Computed values

Q: What does HSE give for Ca1 Ge1 P2 (I-42d, #122)?
A: The calculated Eg^dir is 2.33 eV.

Q: What does r²SCAN give for a (001)-oriented surface of TiCrMnC (titanium chromium manganese carbide) (P4/nmm, #129)?
A: The E_vac − EF is 4.21 eV.

Q: What does r²SCAN give for Ca3Rh4Sn13 intermetallic (Pm-3n, #223)?
A: The density is 7.44 g/cm3, the decomposition energy ΔEd (compound minus competing phases) is -1 meV atom⁻¹, the E_coh is 4.01 eV per atom and the electronic DOS g(EF) is 0.48 per eV per atom.

Task: estimate the HSE06 with spin-orbit coupling result for B2 H8 Hg3 Te2 (P1, #1).
Answer: HSE06 direct–fundamental gap difference including SOC 0.13 eV and Eg(HSE06) − Eg(HSE06+SOC) 0.06 eV

Task: estimate the r²SCAN+rVV10 result for MoMn3AlAs4 (molybdenum manganese aluminum arsenide) (C2/m, #12) (remark: the magnetic order is undecided).
Answer: net spin moment 1.25 Bohr magnetons per atom

Task: estimate the r²SCAN+rVV10 result for CuPtS2 (copper platinum sulfide) (Pmmm, #47).
Answer: formation enthalpy -0.32 eV per atom

Q: What does PET-MAD, harmonic, on a structure that the potential relaxed and DFT didn't give for AgTiNbO5 (C2/m)?
A: The MLIP-predicted lowest ω_opt(Γ) (< 0 if imaginary) is 40 1/cm, the ML-potential frequency of the top Gamma-point phonon excluding the LO shift is 855 1/cm, the lowest phonon frequency at cell-doubling wavevectors from a machine-learning potential (negative if imaginary) is 16 1/cm, the wavenumber of the largest imaginary mode from a machine-learned force field (written as negative, 0 if absent) is 0 1/cm, the highest phonon frequency from a machine-learned interatomic potential is 856 1/cm and the ⟨ωph⟩ (ML potential) is 338 1/cm.

Task: estimate the r²SCAN+rVV10 result for GaHfSbO6 (P21212).
Answer: net spin moment 0.00 Bohr magnetons per atom

Q: What does r²SCAN+U give for iron(II) molybdate (FeMoO4) (P2_1, #4)?
A: The formation enthalpy is -1.83 eV per atom.
In the lab, FeMoO4 (phase not stated) shows a formation enthalpy of -1.86 eV/atom (298 K).

Q: What does r²SCAN give for LaHfCoSi (P21/m)?
A: The maximum magnetic moment on an individual atom is 0.89 μ_B, the volume magnetization μ0M is 0.14 T and the magnitude of the spin polarisation P at the Fermi energy is 8 %.

Q: What does PBEsol+DMFT at 600 K with a fixed double counting give for Nb2FeB2 (niobium iron boride) (P4/mbm, #127)?
A: The relative DMFT spectral weight of the magnetic ions at the poorer gap edge (taken as 0 for no gap or a gap set by a wide band) is 0.00 %.

Task: estimate the r²SCAN with independent particles and HSE06's gap result for As1 Nb9 O25 (I-4, #82) (gap: HSE06, wavelength: 589, thickness: 500).
Answer: spread in the absorption edge across light polarizations 0.01 eV, α at λ = 589 nm 0.00 per μm, theoretical maximum solar cell efficiency for a film 500 nm thick 0.0 %, ε∞ (IPA) 4.72 and constringence 21.0